Computed values

Mo(CO)6 adsorbed on bare W(110), coverage 0.88 per nm², intact by rev-vdW-DF2 (remark: at best metastable, as a reacted form is lower in r2SCAN+rVV10) => shortest C(adsorbate)-W(surface) bond length 2.13 angstrom